First-principles data

We ran HSE12s on the Ta2NbW5(100) surface (I4/mmm, tetragonal) (11.3 Å film) (remark: doubtful: it includes the strain energy of another functional's geometry) and found that its surface energy is 3.42 J/m2.